- 3C-CSi, defect pair of a boron-on-silicon substitution and a boron-on-carbon substitution, lowest-energy structure taken separately for each charge: HSE06 (remark: not checked against measurements) E_f(strained) − E_f(unstrained) for q = -1 at EF = E_VBM, hydrostatic ΔV/V0 = -1.5% -28 meV, E_f(strained) − E_f(unstrained) for q = -1 at EF = E_VBM, hydrostatic ΔV/V0 = +1.5% 21 meV, ΔEf at -2% biaxial strain in the (001) plane, lowest-energy defect orientation, q = -1, EF = E_VBM -171 meV, ΔEf at +2% biaxial strain in the (001) plane, lowest-energy defect orientation, q = -1, EF = E_VBM -136 meV, change in defect formation energy at -1% strain under uniaxial stress along [110] for charge state -1, most favorable orientation, Fermi level at the VBM -96 meV, change in defect formation energy at +1% strain under uniaxial stress along [110] for charge state -1, most favorable orientation, Fermi level at the VBM -36 meV
- monoclinic O2Zr (space group P2_1/c, no. 14), osmium-on-zirconium substitution, lowest-energy structure taken separately for each charge: HSE06 (remark: the supercell may bias an open shell's anisotropy; not checked against measurements) E_f(strained) − E_f(unstrained) for q = -1 at EF = E_VBM, hydrostatic ΔV/V0 = -1.5% 7 meV, E_f(strained) − E_f(unstrained) for q = -1 at EF = E_VBM, hydrostatic ΔV/V0 = +1.5% 18 meV, E_form(ε_biax = -2%) − E_form(ε_biax = 0), (001) plane, q = -1, EF = EV -12 meV, E_form(ε_biax = +2%) − E_form(ε_biax = 0), (001) plane, q = -1, EF = EV 32 meV, ΔE^f (q = -1, EF = Ev, σ ∥ [100], ε = -1%) 42 meV, ΔE^f (q = -1, EF = Ev, σ ∥ [100], ε = +1%) -40 meV
- orthorhombic HfO2 (space group Pca2_1, no. 29), oxygen divacancy, lowest-energy structure taken separately for each charge: HSE06 (remark: the supercell may bias an open shell's anisotropy; not checked against measurements) E_f(strained) − E_f(unstrained) for q = +1 at EF = E_VBM, hydrostatic ΔV/V0 = -1.5% -64 meV, E_f(strained) − E_f(unstrained) for q = +1 at EF = E_VBM, hydrostatic ΔV/V0 = +1.5% 45 meV, E_form(ε_biax = -2%) − E_form(ε_biax = 0), (001) plane, q = +1, EF = EV -104 meV, E_form(ε_biax = +2%) − E_form(ε_biax = 0), (001) plane, q = +1, EF = EV 10 meV, ΔE^f (q = +1, EF = Ev, σ ∥ [100], ε = -1%) -15 meV, ΔE^f (q = +1, EF = Ev, σ ∥ [100], ε = +1%) 5 meV
- monoclinic HfO4Zr (space group Pc, no. 7), cobalt-on-hafnium substitution, chemically ordered alloy, most stable configuration at every charge state: HSE06 (remark: the supercell may bias an open shell's anisotropy; not checked against measurements) E_f(strained) − E_f(unstrained) for q = -1 at EF = E_VBM, hydrostatic ΔV/V0 = -1.5% -20 meV, E_f(strained) − E_f(unstrained) for q = -1 at EF = E_VBM, hydrostatic ΔV/V0 = +1.5% 14 meV, E_form(ε_biax = -2%) − E_form(ε_biax = 0), (001) plane, q = -1, EF = EV -117 meV, E_form(ε_biax = +2%) − E_form(ε_biax = 0), (001) plane, q = -1, EF = EV 24 meV, ΔE^f (q = -1, EF = Ev, σ ∥ [100], ε = -1%) -9 meV, ΔE^f (q = -1, EF = Ev, σ ∥ [100], ε = +1%) -2 meV
- β-Si3N4 (space group P63/m), interstitial H next to interstitial O, in its lowest form at each charge: HSE06 (remark: not checked against measurements) E_f(strained) − E_f(unstrained) for q = +1 at EF = E_VBM, hydrostatic ΔV/V0 = -1.5% 81 meV, E_f(strained) − E_f(unstrained) for q = +1 at EF = E_VBM, hydrostatic ΔV/V0 = +1.5% -81 meV, E_form(ε_biax = -2%) − E_form(ε_biax = 0), (001) plane, q = +1, EF = EV 227 meV, E_form(ε_biax = +2%) − E_form(ε_biax = 0), (001) plane, q = +1, EF = EV -215 meV, change in defect formation energy at -1% strain under uniaxial stress along [100] for charge state +1, most favorable orientation, Fermi level at the VBM 11 meV, change in defect formation energy at +1% strain under uniaxial stress along [100] for charge state +1, most favorable orientation, Fermi level at the VBM -67 meV
- diamond cubic Si, substitutional iron atom, lowest-energy structure taken separately for each charge: HSE06 (remark: the spin is unsure) formation energy relative to the unstrained crystal at -1.5% hydrostatic volume strain, defect charge 0 20 meV, formation energy relative to the unstrained crystal at +1.5% hydrostatic volume strain, defect charge 0 -23 meV, E_f(ε) − E_f(0) for charge state q = 0, biaxial strain ε = -2% in the (001) plane, most favorable orientation -112 meV, E_f(ε) − E_f(0) for charge state q = 0, biaxial strain ε = +2% in the (001) plane, most favorable orientation -200 meV, change in defect formation energy at -1% strain under uniaxial stress along [110] for charge state 0, most favorable orientation -69 meV, change in defect formation energy at +1% strain under uniaxial stress along [110] for charge state 0, most favorable orientation -36 meV
- Ta (space group Im-3m), W on Ta's site: PBEsol (remark: this method missed its lab check) hydrostatic strain-induced shift in formation energy at ΔV/V = -1.5% -45 meV, hydrostatic strain-induced shift in formation energy at ΔV/V = +1.5% 45 meV, ΔEf at -2% biaxial strain in the (110) plane -58 meV, ΔEf at +2% biaxial strain in the (110) plane 57 meV, change in defect formation energy at -1% strain under uniaxial stress along [100] -7 meV, change in defect formation energy at +1% strain under uniaxial stress along [100] 9 meV
- β-Ga2O3 (space group C2/m), Hg on Ga's site, in its lowest form at each charge: HSE06 (remark: the supercell may bias an open shell's anisotropy; not checked against measurements) E_f(strained) − E_f(unstrained) for q = +1 at EF = E_VBM, hydrostatic ΔV/V0 = -1.5% 162 meV, E_f(strained) − E_f(unstrained) for q = +1 at EF = E_VBM, hydrostatic ΔV/V0 = +1.5% -160 meV, E_form(ε_biax = -2%) − E_form(ε_biax = 0), (001) plane, q = +1, EF = EV 290 meV, E_form(ε_biax = +2%) − E_form(ε_biax = 0), (001) plane, q = +1, EF = EV -217 meV, ΔE^f (q = +1, EF = Ev, σ ∥ [100], ε = -1%) 18 meV, ΔE^f (q = +1, EF = Ev, σ ∥ [100], ε = +1%) -17 meV
- C (space group Fd-3m), vacancy of C next to interstitial H, in its lowest form at each charge: HSE06 E_f(strained) − E_f(unstrained) for q = -1 at EF = E_VBM, hydrostatic ΔV/V0 = -1.5% 87 meV, E_f(strained) − E_f(unstrained) for q = -1 at EF = E_VBM, hydrostatic ΔV/V0 = +1.5% -95 meV, ΔEf at -2% biaxial strain in the (001) plane, lowest-energy defect orientation, q = -1, EF = E_VBM 6 meV, ΔEf at +2% biaxial strain in the (001) plane, lowest-energy defect orientation, q = -1, EF = E_VBM -523 meV, change in defect formation energy at -1% strain under uniaxial stress along [110] for charge state -1, most favorable orientation, Fermi level at the VBM -38 meV, change in defect formation energy at +1% strain under uniaxial stress along [110] for charge state -1, most favorable orientation, Fermi level at the VBM -151 meV
- wurtzite AlN (space group P63mc), Zr on Al's site next to a vacancy of Al, in its lowest form at each charge: HSE06 (remark: not checked against measurements) E_f(strained) − E_f(unstrained) for q = -2 at EF = E_VBM, hydrostatic ΔV/V0 = -1.5% 208 meV, E_f(strained) − E_f(unstrained) for q = -2 at EF = E_VBM, hydrostatic ΔV/V0 = +1.5% -217 meV, E_form(ε_biax = -2%) − E_form(ε_biax = 0), (001) plane, q = -2, EF = EV 1213 meV, E_form(ε_biax = +2%) − E_form(ε_biax = 0), (001) plane, q = -2, EF = EV -1295 meV, change in defect formation energy at -1% strain under uniaxial stress along [100] for charge state -2, most favorable orientation, Fermi level at the VBM 215 meV, change in defect formation energy at +1% strain under uniaxial stress along [100] for charge state -2, most favorable orientation, Fermi level at the VBM -255 meV
- MgO (space group Fm-3m), vacancy of O next to a vacancy of O, in its lowest form at each charge: HSE06 (remark: not checked against measurements) formation energy relative to the unstrained crystal at -1.5% hydrostatic volume strain, defect charge 0 60 meV, formation energy relative to the unstrained crystal at +1.5% hydrostatic volume strain, defect charge 0 -68 meV, E_f(ε) − E_f(0) for charge state q = 0, biaxial strain ε = -2% in the (001) plane, most favorable orientation 72 meV, E_f(ε) − E_f(0) for charge state q = 0, biaxial strain ε = +2% in the (001) plane, most favorable orientation -154 meV, change in defect formation energy at -1% strain under uniaxial stress along [110] for charge state 0, most favorable orientation 23 meV, change in defect formation energy at +1% strain under uniaxial stress along [110] for charge state 0, most favorable orientation -32 meV
- zinc-blende GeSi, zinc-on-silicon substitution, chemically ordered alloy, most stable configuration at every charge state: HSE06 (remark: not checked against measurements) E_f(strained) − E_f(unstrained) for q = -1 at EF = E_VBM, hydrostatic ΔV/V0 = -1.5% 29 meV, E_f(strained) − E_f(unstrained) for q = -1 at EF = E_VBM, hydrostatic ΔV/V0 = +1.5% -32 meV, ΔEf at -2% biaxial strain in the (001) plane, lowest-energy defect orientation, q = -1, EF = E_VBM -130 meV, ΔEf at +2% biaxial strain in the (001) plane, lowest-energy defect orientation, q = -1, EF = E_VBM -304 meV, change in defect formation energy at -1% strain under uniaxial stress along [110] for charge state -1, most favorable orientation, Fermi level at the VBM -106 meV, change in defect formation energy at +1% strain under uniaxial stress along [110] for charge state -1, most favorable orientation, Fermi level at the VBM -80 meV
- bixbyite O3Y2, zinc-on-yttrium substitution, lowest-energy structure taken separately for each charge: HSE06 (remark: not checked against measurements) E_f(strained) − E_f(unstrained) for q = -1 at EF = E_VBM, hydrostatic ΔV/V0 = -1.5% -75 meV, ΔEf at -2% biaxial strain in the (001) plane, lowest-energy defect orientation, q = -1, EF = E_VBM -160 meV, change in defect formation energy at -1% strain under uniaxial stress along [110] for charge state -1, most favorable orientation, Fermi level at the VBM -46 meV, change in defect formation energy at +1% strain under uniaxial stress along [110] for charge state -1, most favorable orientation, Fermi level at the VBM -9 meV
- α-Al2O3 (space group R-3c, no. 167), defect pair of a fluorine-on-oxygen substitution and a carbon-on-aluminum substitution, lowest-energy structure taken separately for each charge: HSE06 (remark: the supercell may bias an open shell's anisotropy; not checked against measurements) E_f(strained) − E_f(unstrained) for q = +1 at EF = E_VBM, hydrostatic ΔV/V0 = -1.5% -1 meV, E_f(strained) − E_f(unstrained) for q = +1 at EF = E_VBM, hydrostatic ΔV/V0 = +1.5% -10 meV, E_form(ε_biax = -2%) − E_form(ε_biax = 0), (001) plane, q = +1, EF = EV -274 meV, change in defect formation energy at -1% strain under uniaxial stress along [100] for charge state +1, most favorable orientation, Fermi level at the VBM -56 meV, change in defect formation energy at +1% strain under uniaxial stress along [100] for charge state +1, most favorable orientation, Fermi level at the VBM 65 meV
- anatase O2Ti, defect pair of hydrogen in an interstitial position and a vacancy on the oxygen sublattice, lowest-energy structure taken separately for each charge: HSE06 (remark: the pair may not be bound; it may have changed its form; not checked against measurements) E_f(strained) − E_f(unstrained) for q = +3 at EF = E_VBM, hydrostatic ΔV/V0 = -1.5% 176 meV, E_form(ε_biax = -2%) − E_form(ε_biax = 0), (001) plane, q = +3, EF = EV -33 meV, change in defect formation energy at -1% strain under uniaxial stress along [100] for charge state +3, most favorable orientation, Fermi level at the VBM -53 meV
- orthorhombic NiSi (space group Pnma, no. 62), vacancy on the nickel sublattice: PBEsol (remark: not checked against measurements) hydrostatic strain-induced shift in formation energy at ΔV/V = -1.5% -81 meV, hydrostatic strain-induced shift in formation energy at ΔV/V = +1.5% 71 meV, ΔEf at -2% biaxial strain in the (001) plane -183 meV, ΔEf at +2% biaxial strain in the (001) plane 73 meV, change in defect formation energy at -1% strain under uniaxial stress along [100] -4 meV, change in defect formation energy at +1% strain under uniaxial stress along [100] 1 meV
- alpha-quartz O2Si, defect pair of a fluorine-on-oxygen substitution and an arsenic-on-silicon substitution, lowest-energy structure taken separately for each charge: HSE06 (remark: not checked against measurements) E_f(strained) − E_f(unstrained) for q = -2 at EF = E_VBM, hydrostatic ΔV/V0 = -1.5% 38 meV, E_f(strained) − E_f(unstrained) for q = -2 at EF = E_VBM, hydrostatic ΔV/V0 = +1.5% -45 meV, E_form(ε_biax = -2%) − E_form(ε_biax = 0), (001) plane, q = -2, EF = EV 145 meV, change in defect formation energy at -1% strain under uniaxial stress along [100] for charge state -2, most favorable orientation, Fermi level at the VBM 7 meV, change in defect formation energy at +1% strain under uniaxial stress along [100] for charge state -2, most favorable orientation, Fermi level at the VBM -112 meV
- monoclinic GaInO4Zn (space group P2/m, no. 10), zinc divacancy, cation-ordered cell, minimum-energy defect configuration for every charge state: HSE06 (remark: the supercell may bias an open shell's anisotropy; not checked against measurements) E_f(strained) − E_f(unstrained) for q = -1 at EF = E_VBM, hydrostatic ΔV/V0 = -1.5% -20 meV, E_f(strained) − E_f(unstrained) for q = -1 at EF = E_VBM, hydrostatic ΔV/V0 = +1.5% -25 meV, E_form(ε_biax = -2%) − E_form(ε_biax = 0), (001) plane, q = -1, EF = EV 330 meV, E_form(ε_biax = +2%) − E_form(ε_biax = 0), (001) plane, q = -1, EF = EV -447 meV, ΔE^f (q = -1, EF = Ev, σ ∥ [100], ε = -1%) 59 meV, ΔE^f (q = -1, EF = Ev, σ ∥ [100], ε = +1%) -70 meV
- wurtzite GaN (space group P6_3mc, no. 186), nitrogen–gallium divacancy, lowest-energy structure taken separately for each charge: HSE06 (remark: not checked against measurements) E_f(strained) − E_f(unstrained) for q = -1 at EF = E_VBM, hydrostatic ΔV/V0 = -1.5% -44 meV, E_f(strained) − E_f(unstrained) for q = -1 at EF = E_VBM, hydrostatic ΔV/V0 = +1.5% 15 meV, E_form(ε_biax = -2%) − E_form(ε_biax = 0), (001) plane, q = -1, EF = EV -213 meV, E_form(ε_biax = +2%) − E_form(ε_biax = 0), (001) plane, q = -1, EF = EV -142 meV, change in defect formation energy at -1% strain under uniaxial stress along [100] for charge state -1, most favorable orientation, Fermi level at the VBM -110 meV, change in defect formation energy at +1% strain under uniaxial stress along [100] for charge state -1, most favorable orientation, Fermi level at the VBM -50 meV
- fcc Al, substitutional cadmium atom: PBEsol (remark: this method missed its lab check) hydrostatic strain-induced shift in formation energy at ΔV/V = -1.5% 47 meV, hydrostatic strain-induced shift in formation energy at ΔV/V = +1.5% -46 meV, ΔEf at -2% biaxial strain in the (111) plane 76 meV, ΔEf at +2% biaxial strain in the (111) plane -65 meV, change in defect formation energy at -1% strain under uniaxial stress along [100] 12 meV, change in defect formation energy at +1% strain under uniaxial stress along [100] -6 meV
- bcc W, substitutional copper atom: PBEsol (remark: this method missed its lab check) hydrostatic strain-induced shift in formation energy at ΔV/V = -1.5% -96 meV, hydrostatic strain-induced shift in formation energy at ΔV/V = +1.5% 86 meV, ΔEf at -2% biaxial strain in the (110) plane -182 meV, ΔEf at +2% biaxial strain in the (110) plane 100 meV, change in defect formation energy at -1% strain under uniaxial stress along [100] -37 meV, change in defect formation energy at +1% strain under uniaxial stress along [100] 18 meV
- tetragonal HfO4Si (space group I4_1/amd, no. 141), silicon–oxygen divacancy, lowest-energy structure taken separately for each charge: HSE06 (remark: not checked against measurements) E_f(strained) − E_f(unstrained) for q = -2 at EF = E_VBM, hydrostatic ΔV/V0 = -1.5% 115 meV, E_f(strained) − E_f(unstrained) for q = -2 at EF = E_VBM, hydrostatic ΔV/V0 = +1.5% -155 meV, E_form(ε_biax = -2%) − E_form(ε_biax = 0), (001) plane, q = -2, EF = EV 112 meV, E_form(ε_biax = +2%) − E_form(ε_biax = 0), (001) plane, q = -2, EF = EV -302 meV, change in defect formation energy at -1% strain under uniaxial stress along [100] for charge state -2, most favorable orientation, Fermi level at the VBM -3 meV, change in defect formation energy at +1% strain under uniaxial stress along [100] for charge state -2, most favorable orientation, Fermi level at the VBM -101 meV
- rutile O2Sn (space group P4_2/mnm, no. 136), carbon-on-oxygen substitution, lowest-energy structure taken separately for each charge: HSE06 (remark: the supercell may bias an open shell's anisotropy; not checked against measurements) E_f(strained) − E_f(unstrained) for q = -1 at EF = E_VBM, hydrostatic ΔV/V0 = -1.5% 158 meV, E_f(strained) − E_f(unstrained) for q = -1 at EF = E_VBM, hydrostatic ΔV/V0 = +1.5% -155 meV, E_form(ε_biax = -2%) − E_form(ε_biax = 0), (001) plane, q = -1, EF = EV 263 meV, E_form(ε_biax = +2%) − E_form(ε_biax = 0), (001) plane, q = -1, EF = EV -226 meV, change in defect formation energy at -1% strain under uniaxial stress along [100] for charge state -1, most favorable orientation, Fermi level at the VBM 27 meV, change in defect formation energy at +1% strain under uniaxial stress along [100] for charge state -1, most favorable orientation, Fermi level at the VBM -24 meV
- c-In2O3, yttrium-on-indium substitution, lowest-energy structure taken separately for each charge: HSE06 (remark: the supercell may bias an open shell's anisotropy; not checked against measurements) E_f(strained) − E_f(unstrained) for q = +1 at EF = E_VBM, hydrostatic ΔV/V0 = -1.5% 98 meV, E_f(strained) − E_f(unstrained) for q = +1 at EF = E_VBM, hydrostatic ΔV/V0 = +1.5% -94 meV, ΔEf at -2% biaxial strain in the (001) plane, lowest-energy defect orientation, q = +1, EF = E_VBM 30 meV, ΔEf at +2% biaxial strain in the (001) plane, lowest-energy defect orientation, q = +1, EF = E_VBM -179 meV, change in defect formation energy at -1% strain under uniaxial stress along [110] for charge state +1, most favorable orientation, Fermi level at the VBM -31 meV, change in defect formation energy at +1% strain under uniaxial stress along [110] for charge state +1, most favorable orientation, Fermi level at the VBM -34 meV
- fcc Rh, substitutional antimony atom: PBEsol (remark: this method missed its lab check) hydrostatic strain-induced shift in formation energy at ΔV/V = -1.5% 153 meV, hydrostatic strain-induced shift in formation energy at ΔV/V = +1.5% -149 meV, ΔEf at -2% biaxial strain in the (111) plane 292 meV, ΔEf at +2% biaxial strain in the (111) plane -304 meV, change in defect formation energy at -1% strain under uniaxial stress along [100] 37 meV, change in defect formation energy at +1% strain under uniaxial stress along [100] -41 meV
- fcc Au, substitutional manganese atom: PBEsol (remark: this method missed its lab check) hydrostatic strain-induced shift in formation energy at ΔV/V = -1.5% -40 meV, hydrostatic strain-induced shift in formation energy at ΔV/V = +1.5% 35 meV, ΔEf at -2% biaxial strain in the (111) plane -61 meV, ΔEf at +2% biaxial strain in the (111) plane 6 meV, change in defect formation energy at -1% strain under uniaxial stress along [100] -4 meV, change in defect formation energy at +1% strain under uniaxial stress along [100] -1 meV
- rutile GeO2 (space group P42/mnm), Ag on Ge's site, in its lowest form at each charge: HSE06 (remark: not checked against measurements) E_f(strained) − E_f(unstrained) for q = +1 at EF = E_VBM, hydrostatic ΔV/V0 = -1.5% 118 meV, E_f(strained) − E_f(unstrained) for q = +1 at EF = E_VBM, hydrostatic ΔV/V0 = +1.5% -116 meV, E_form(ε_biax = -2%) − E_form(ε_biax = 0), (001) plane, q = +1, EF = EV 133 meV, E_form(ε_biax = +2%) − E_form(ε_biax = 0), (001) plane, q = +1, EF = EV -121 meV, ΔE^f (q = +1, EF = Ev, σ ∥ [100], ε = -1%) 8 meV, ΔE^f (q = +1, EF = Ev, σ ∥ [100], ε = +1%) -26 meV
- C16 Al2Cu, tantalum-on-copper substitution: PBEsol (remark: not checked against measurements) hydrostatic strain-induced shift in formation energy at ΔV/V = -1.5% 148 meV, hydrostatic strain-induced shift in formation energy at ΔV/V = +1.5% -141 meV, ΔEf at -2% biaxial strain in the (001) plane 264 meV, ΔEf at +2% biaxial strain in the (001) plane -223 meV, change in defect formation energy at -1% strain under uniaxial stress along [100] 38 meV, change in defect formation energy at +1% strain under uniaxial stress along [100] -36 meV
- wurtzite ZnO (space group P63mc), vacancy of Zn, in its lowest form at each charge: HSE06 (remark: not checked against measurements) E_f(strained) − E_f(unstrained) for q = -2 at EF = E_VBM, hydrostatic ΔV/V0 = -1.5% 19 meV, E_f(strained) − E_f(unstrained) for q = -2 at EF = E_VBM, hydrostatic ΔV/V0 = +1.5% -35 meV, E_form(ε_biax = -2%) − E_form(ε_biax = 0), (001) plane, q = -2, EF = EV 0 meV, E_form(ε_biax = +2%) − E_form(ε_biax = 0), (001) plane, q = -2, EF = EV -98 meV, change in defect formation energy at -1% strain under uniaxial stress along [100] for charge state -2, most favorable orientation, Fermi level at the VBM -29 meV, change in defect formation energy at +1% strain under uniaxial stress along [100] for charge state -2, most favorable orientation, Fermi level at the VBM -43 meV
- B2 AlRu, tungsten-on-ruthenium substitution: PBEsol (remark: not checked against measurements) hydrostatic strain-induced shift in formation energy at ΔV/V = -1.5% 88 meV, hydrostatic strain-induced shift in formation energy at ΔV/V = +1.5% -85 meV, ΔEf at -2% biaxial strain in the (001) plane 117 meV, ΔEf at +2% biaxial strain in the (001) plane -128 meV, change in defect formation energy at -1% strain under uniaxial stress along [100] 20 meV, change in defect formation energy at +1% strain under uniaxial stress along [100] -21 meV
- rock-salt CTa (space group Fm-3m, no. 225), silicon-on-tantalum substitution: PBEsol (remark: not checked against measurements) hydrostatic strain-induced shift in formation energy at ΔV/V = -1.5% -112 meV, hydrostatic strain-induced shift in formation energy at ΔV/V = +1.5% 100 meV, ΔEf at -2% biaxial strain in the (001) plane -314 meV, ΔEf at +2% biaxial strain in the (001) plane 181 meV, change in defect formation energy at -1% strain under uniaxial stress along [100] -59 meV, change in defect formation energy at +1% strain under uniaxial stress along [100] 43 meV
- β-AlNi, antimony-on-aluminum substitution: PBEsol (remark: not checked against measurements) hydrostatic strain-induced shift in formation energy at ΔV/V = -1.5% 127 meV, hydrostatic strain-induced shift in formation energy at ΔV/V = +1.5% -122 meV, ΔEf at -2% biaxial strain in the (001) plane 122 meV, ΔEf at +2% biaxial strain in the (001) plane -113 meV, change in defect formation energy at -1% strain under uniaxial stress along [100] 16 meV, change in defect formation energy at +1% strain under uniaxial stress along [100] -18 meV